hydroxylated α-cristobalite SiO2(101) (single silanols, 4.9 OH/nm²), Si atom (bonded to 2 Cl, and to O of the surface) of intact adsorbed SiCl2, surface coverage 0.61 nm⁻² by HSE06 ΔSCF on r2SCAN+rVV10 geometries (remark: its lab check passed, but had no case like this; at best metastable, as a reacted form is lower) -> core-level Si 2p3/2 binding energy (from the vacuum level of the adsorbate-free surface, calibrated to one measured line) 108.00 eV, core-level Si 2p3/2 binding-energy shift (relative to the substrate's own line) -0.69 eV